First-principles data

P on O's site in monoclinic HfO2 in P21/c (on the O site with 4 Hf neighbours at a mean 2.20 Å, net spin 0 μB at charge +3 and 1 μB at charge +2, in a metastable form at charge +2) was studied in DD-r2SCAN (remark: it has rearranged away from the named sites; one charge is never the lowest (negative U); the carrier changes its orbital on the way; from an extrapolated curve; such barriers missed their lab check, and real ones can be far lower), where its ΔE_b for electron capture, q = +3 (classical, from potential energy curves along the configuration coordinate) equals 0.06 eV.